Computed values

When Ni5Cu3In4 (P3m1) (at 16 GPa) is calculated with DFT-PBEsol, the atomic volume is 13 A^3/atom.